Simulation summary

According to r²SCAN, Rb$_{3}$LiBe$_{2}$F$_{8}$ (space group #164) has a net magnetic moment of 0.0 μB/atom.